According to HSE06, In on C's site in C (Fd-3m) (charge +1, spin 1, about C3v symmetry, nucleus: C with 4 C at 1.48 to 1.56 Å, 1.48 Å from the atom with the most spin, mean of 3 alike) has a carbon-13 contact hyperfine coupling of -7.69 MHz, a ¹³C anisotropic hyperfine parameter b (A∥ = a + 2b) of 1.10 MHz, a local spin population from Voronoi analysis of 0.003 electrons, a l = 0 projected spin population in the atom's PAW sphere of -0.002 electrons and a p-orbital spin population in the atom's PAW sphere of -0.001 electrons.
At the r2SCAN on HSE06 geometries level, Mg on Si's site next to interstitial C in 4H-SiC (P63mc) (4H polytype, charge -1, spin 1/2, on the quasi-cubic site of Si, about Cs symmetry, nucleus: C with 4 Si at 1.86 to 1.90 Å, 3.03 Å from the atom with the most spin, mean of 2 alike) (remark: in a test radical the isotropic part was over 25% off the all-electron value) shows a carbon-13 contact hyperfine coupling of 13.1 MHz and a ¹³C anisotropic hyperfine parameter b (A∥ = a + 2b) of 1.95 MHz.